DFT results

Task: estimate the M06-SX result for Bi2Ge3O9 (P63/m) (+1.5% biaxial strain in the (0001) plane, other dimensions held).
Answer: computed E$_{gap}$ 4.94 eV

Task: estimate the LDA result for AgNaIn$_2$Se$_4$ (I$\bar{4}$2m).
Answer: computed E$_{gap}$ 0.26 eV

Q: What does HSE06 give for Mg$_2$RuH$_6$ (Fm$\bar{3}$m) (+2% strain along the [111] axis, no transverse cell relaxation)?
A: The computed E$_{gap}$ is 4.53 eV.

Q: What does PBEsol give for Ti$_2$TaGe$_3$ (Cmmm)?
A: The computed E$_{gap}$ is 0.00 eV.

Task: estimate the PBEsol result for BaCo$_2$Sn$_2$ (I4/mmm) (using the BaCo$_2$Ge$_2$ cell parameters).
Answer: computed E$_{gap}$ 0.00 eV

Task: estimate the HISS result for PdPt$_3$Si$_4$ (Cm).
Answer: computed E$_{gap}$ 0.00 eV

Q: What does HSE06 give for ordered CdS$_{0.4}$Se$_{0.6}$ (I4/mmm) (uniaxial strain ε = -1.2% along [001])?
A: The computed E$_{gap}$ is 0.53 eV.

Task: estimate the B1WC result for In$_6$AlGaP$_8$ (Amm2).
Answer: computed E$_{gap}$ 1.79 eV

Task: estimate the HSE06 result for Ag$_2$HgSiS$_4$ (Pmn2$_1$).
Answer: computed E$_{gap}$ 1.73 eV

Task: estimate the SCAN result for CsKTeF$_6$ (P312) (shear strain of +2.4% between the [0001] and [11$\bar{2}$0] directions).
Answer: computed E$_{gap}$ 4.48 eV

Task: estimate the PBEsol result for PdGe$_2$ (Cmce).
Answer: computed E$_{gap}$ 0.00 eV

Q: What does mBEEF give for Co7Ag (Fmm2)?
A: The computed E$_{gap}$ is 0.00 eV.